Simulation summary

compound	case	theory	remark	result
clean AlN(10-10) surface	surface N atom (bonded to 3 Al, and to Al of the adsorbate; level with the adsorbate-free surface's top heavy atom; one of 2 alike) beside intact adsorbed AlCl3, coverage 1.08 per nm²	HSE06 ΔSCF on r²SCAN+rVV10 geometries	its lab check passed, but had no case like this; at best metastable, as a reacted form is lower	binding energy Eb of the nitrogen 1s level with respect to the vacuum level of the surface without adsorbates (calibrated to one measured line) 401.34 eV; N 1s core-level shift with respect to the substrate line 0.22 eV
(0001)-oriented β-Si3N4 with surface concentrations of 6.0 × 10¹⁴ NH2/cm² and 6.0 × 10¹⁴ NH/cm²	surface N atom (bonded to 2 H and Si, and to Si of the adsorbate; donating an H bond to N; level with the adsorbate-free surface's top heavy atom) beside intact adsorbed SiCl2, coverage 0.67 per nm²	HSE06 ΔSCF on r²SCAN+rVV10 geometries	its lab check passed, but had no case like this; at best metastable, as a reacted form is lower	binding energy Eb of the nitrogen 1s level with respect to the vacuum level of the surface without adsorbates (calibrated to one measured line) 403.02 eV; N 1s core-level shift with respect to the substrate line 2.58 eV
bare Ir(111) surface	N atom (in C6H18N3Sn; bonded to 2 C and Sn, and to Ir of the surface; one of 2 alike) of reacted Sn(NMe2)4 (split into C6H18N3Sn (on Ir) and C2H6N (on Ir)), coverage 0.98 per nm²	RPBE ΔSCF on r²SCAN+rVV10 geometries	its lab check passed, but had no case like this; other products may be lower	N 1s core-electron binding energy (CEBE) from EF on a scale anchored to one measured line 398.57 eV
amorphous HfO2 with 6.7 OH groups/nm²	N atom (bonded to 2 C and Sn; one of 2 alike) of intact adsorbed Sn(NMe2)4, coverage 0.84 per nm²	HSE06 ΔSCF on r²SCAN+rVV10 geometries	its lab check passed, but had no case like this; one small patch, and a learned potential made the glass; at best metastable, as a reacted form is lower; a bond of the surface opens	binding energy Eb of the nitrogen 1s level with respect to the vacuum level of the surface without adsorbates (calibrated to one measured line) 402.61 eV